Mg3Cu2Sn3 (Imm2) was studied in a learned potential, where its energy of the lowest competing structure from a structure search relative to this crystal (both relaxed with an MLIP only) equals -41 meV per atom.